First-principles data

TPSS run on Zr3HfCr2N6 (space group P-62m, hexagonal) (remark: doubtful: it includes the strain energy of another functional's geometry) finished: excess enthalpy over a mechanical mixture of P-6m2 ZrHfN2 and P-6m2 ZrCrN2 = 1.419 meV/atom